DFT results

crystal; method; remark; ΔH_diss(298 K) of the bond [kJ mol⁻¹]; reaction entropy change at 298 K, 1 bar [J/(mol K)]
gas-phase reaction AlMe3(NH2Me) → AlMe3 + MeNH2; PBE0-D3(BJ); this method missed its lab check; 110.7; 163